Q: What does HSE06 + SOC give for holes in ScOCl (Pmmn)?
A: The thermoelectric power at 300 K and a carrier density of 1e+18 cm⁻³ is 693 μV K⁻¹, the thermoelectric power at 300 K and a carrier density of 1e+19 cm⁻³ is 495 μV K⁻¹, the thermoelectric power at 300 K and a carrier density of 1e+20 cm⁻³ is 304 μV K⁻¹ and the thermoelectric power at 300 K and a carrier density of 1e+21 cm⁻³ is 136 μV K⁻¹.

Task: estimate the r2SCAN result for CaInAlS<sub>4</sub> (Cmcm).
Answer: isochoric specific heat capacity (298 K) 0.500 J/g·K

Q: What does r2SCAN give for BiGaRuO<sub>6</sub> (P4<sub>2</sub>nm) (at 600 K)?
A: The median phonon MFP for thermal transport is 20 nm, the median speed of heat-carrying phonons is 3.0 km s⁻¹ and the median phonon lifetime (heat-carrying modes) is 6.3 ps.

Q: What does r²SCAN + SOC give for holes in Y7ScO12 (C2/c) (remark: The holes are so heavy that they may hop rather than move in bands, which the calculation assumes)?
A: The thermoelectric power at 300 K and a carrier density of 1e+18 cm⁻³ is 765 μV K⁻¹, the thermoelectric power at 300 K and a carrier density of 1e+19 cm⁻³ is 567 μV K⁻¹, the thermoelectric power at 300 K and a carrier density of 1e+20 cm⁻³ is 369 μV K⁻¹ and the thermoelectric power at 300 K and a carrier density of 1e+21 cm⁻³ is 170 μV K⁻¹.

Q: What does r2SCAN give for Sr<sub>2</sub>PtAlO<sub>6</sub> (P-1)?
A: The phonon free energy at 50 K is 61 meV/atom, the phonon free energy at 100 K is 59 meV/atom, the phonon free energy at 200 K is 49 meV/atom, the phonon free energy at 298 K is 31 meV/atom, the phonon free energy at 600 K is -62 meV/atom and the phonon free energy at 1000 K is -241 meV/atom.

Q: What does r²SCAN+U give for orthopyroxene-type CoSiO<sub>3</sub>?
A: The Co RMS displacement per axis at 0 K is 0.042 Å, the Si RMS displacement per axis at 0 K is 0.040 Å and the O RMS displacement per axis at 0 K is 0.054 Å.

Task: estimate the r2SCAN result for selenospinel CuRh<sub>2</sub>Se<sub>4</sub>.
Answer: resistivity temperature coefficient α at 300 K 0.36 % per K, electrical resistivity at 77 K 38 μΩ·cm, 300 K resistivity of a 8 nm line along the most conductive of the three axes 240 μΩ·cm, current-weighted MFP at 300 K 1.5 nm, Drude lifetime τ<sub>D</sub> at T = 300 K 5.9 fs and electronic part of the thermal conductivity at 300 K derived from the electrical resistivity via the W–F law 3.4 W m⁻¹ K⁻¹

Task: estimate the r²SCAN+U result for Na4NiTeO6 (P-1).
Answer: Na RMS displacement per axis at 298 K 0.115 Å, Ni RMS displacement per axis at 298 K 0.069 Å, Te RMS displacement per axis at 298 K 0.058 Å and O RMS displacement per axis at 298 K 0.077 Å